hybrid DFT (HSE06) predicts that the (101) facet of PdMg₂ [I4/mcm] (6.3 Å slab) has an electron work function of 3.83 eV. DFT-PBEsol predicts that a neutral strontium vacancy in MgSr₃P [Pm-3m] (40-atom host supercell, chemical potentials taken from the elemental phases) has a formation energy of 2.03 eV.